DFT results

An F atom (in C5HF6O2; bonded to C; F-C 1.33 Å; one of 2 alike) of reacted hexafluoroacetylacetone (enol) (split into C5HF6O2 (on Hf) and H (on O)) on clean monoclinic HfO2(-111) surface (θ = 0.76 nm⁻²) was studied in r2SCAN ΔSCF on r2SCAN+rVV10 geometries (remark: its lab check passed, but had no case like this; other products may be lower), where its F 1s core-level binding energy (CLBE, from the surface's pre-adsorption vacuum level, aligned to one measured peak) equals 694.05 eV.